Simulation summary

Within DFT-r2SCAN, monoclinic Ca₄In₄AsP₃ (Pm) is found to have a V/N of 25.9 Å³ per atom.

tetragonal Mn₇PdN₂ (P4/mmm) was studied in MACE-MPA-0 (machine-learned potential) (remark: not the ground state), where its V/N equals 11.0 Å³ per atom.

tetragonal Na₃MoO₄ (I4̄2m) was studied in DFT-r2SCAN, where its V/N equals 14.7 Å³ per atom.

orthorhombic Ta₄CoNi (Cccm) was studied in DFT-r2SCAN, where its V/N equals 15.4 Å³ per atom.